Calculations on N migration by the interstitial mechanism in MoP [P-6m2] (in the fastest direction, within the (001) plane, under 1 bar of N2, as if the solution stayed dilute and no compound formed) with r2SCAN+rVV10 + harmonic transition-state theory on rescaled r2SCAN geometries and vibrations (remark: not checked against measurements) yield a log10 of the permeability in atoms/(m s) (100 °C) of -45.4, a log10 of the permeability in atoms/(m s) (400 °C) of -17.1 and a log10 of the permeability in atoms/(m s) (800 °C) of -4.0.